| formula | system | method | remark | result |
|---|---|---|---|---|
| gas-phase reaction Ni(dmap)2 → NiH(dmap) + CH3N(CH3)CH2C(CH3)O | dmap: 1-dimethylamino-2-propoxide | transition-state theory on r²SCAN-D4//ωB97M-V with Lindemann falloff | the same calculation in ωB97M-V missed its lab check on main-group rates; the saddle lies below the separated products; a ground state's spin is unsure; the products need a change of spin | log10 of the first-order rate constant in s⁻¹ at 300 °C under 100 Pa of N2 0.2 |
| a-Na2Si2O5 | reaction Na-O + H2O → Na-OH + H-O of one molecule with one Na-O bond, at one typical 2.33 Å bond of the attacked NaO5 unit, leaving-group O attached to 1 Si and 3 Na, its other bonds at 94°, 101° and 113° to this one | transition-state theory on r²SCAN+rVV10 | not checked against measurements; a learned potential made the glass; other bonds change too; may be several orders of magnitude too high; the search is unsure in glasses with a metal; the attacked bond doesn't fully break; no tunnelling or back reaction | log10(k/s⁻¹) at 25 °C, with the molecule already next to the bond -10.4; common logarithm of the rate per bond in s⁻¹ at sorption equilibrium with 1 bar of gas at 25 °C -10.4 |
| B diffusion toward the bulk at the Mo(110) surface | 1.8 B nm⁻², initial state: lowest-energy site ≤ 2.15 Å deep, final state: lowest-energy site 2.15–4.3 Å deep | BEEF-vdW + harmonic transition-state theory on rescaled rev-vdW-DF2 geometries and vibrations | not checked against measurements | log₁₀ k (T = 200 °C, k in s⁻¹) -4.6; log₁₀ k (T = 300 °C, k in s⁻¹) -1.5; log₁₀ k (T = 400 °C, k in s⁻¹) 0.8 |
| out-diffusion of hydrogen at the (110) face of rhodium | H_sub → H_ads without quantum tunneling, 1.6 atoms nm⁻², minimum-energy sites, subsurface site taken within the first 2.15 Å | rev-vdW-DF2 + harmonic transition-state theory | - | log₁₀ k (T = 200 °C, k in s⁻¹) 12.2; log₁₀ k (T = 300 °C, k in s⁻¹) 12.3; log₁₀ k (T = 400 °C, k in s⁻¹) 12.4 |
| O diffusion toward the bulk at the Pd(100) surface | O coverage 1.6 × 10¹⁴ cm⁻², on-surface → subsurface (to 2.15 Å depth), lowest-energy site for each | RPBE + harmonic transition-state theory on rescaled rev-vdW-DF2 geometries and vibrations | - | log₁₀ k (T = 200 °C, k in s⁻¹) -0.4; log₁₀ k (T = 300 °C, k in s⁻¹) 1.8; log₁₀ k (T = 400 °C, k in s⁻¹) 3.4 |
| gas-phase reaction AlH2(hfac) → Al(hfac) + H2 | hfac: hexafluoroacetylacetonate | transition-state theory on ωB97M(2)//ωB97M-V with Lindemann falloff | the same calculation in ωB97M-V missed its lab check on main-group rates; the program warned about an electronic state | log10 of the first-order rate constant in s⁻¹ at 300 °C under 100 Pa of N2 -17.0 |
| out-diffusion of carbon at the (0001) face of ruthenium | 1.7 C atoms/nm², from the lowest-energy site at a depth of 2.15–4.3 Å to the lowest-energy site within 2.15 Å below the surface | r²SCAN+rVV10 + harmonic transition-state theory on rescaled rev-vdW-DF2 geometries and vibrations | - | log₁₀ k (T = 200 °C, k in s⁻¹) -8.5; log₁₀ k (T = 300 °C, k in s⁻¹) -4.8; log₁₀ k (T = 400 °C, k in s⁻¹) -2.1 |
| organosilicate glass (SiCOH) with two methyl groups to three Si (modelled as Si27C18O45H54) | reaction Si-CH3 + H2 → Si-H + CH4 of one molecule with one Si-CH3 bond, at one 1.84 Å bond picked for a low transition state, with the attacked Si bonded to 3 O and 1 C, and the leaving C to 3 H and 1 Si at angles of 110°, 111° and 112° to the bond | transition-state theory on r²SCAN+rVV10 | not checked against measurements; the glass is a bond-switching model; other bonds change too; may be several orders of magnitude too high; no tunnelling or back reaction | log10(k/s⁻¹) at 25 °C, with the molecule already next to the bond -41.1; common logarithm of the rate per bond in s⁻¹ at sorption equilibrium with 1 bar of gas at 25 °C -43.3 |